First-principles data

Q: What does GGA-PBE give for TaNbSe5 [Pmn21]?
A: The electron effective mass is 0.73 electron masses.

Q: What does GGA-PBEsol give for GaIn3Sc3N7 [R3m] ((0001) plane strained biaxially by +2.25%, remaining dimensions unchanged)?
A: The electron effective mass is 0.29 electron masses.

Task: estimate the vdW-DF-cx result for HfSiO4 [Cmmm].
Answer: electron effective mass 0.51 electron masses

Q: What does GGA-PBEsol give for Cd4Mg2Se3Te3 [P3m1] (with the lattice vectors of Mg2Zn4Se3Te3)?
A: The electron effective mass is 0.11 electron masses.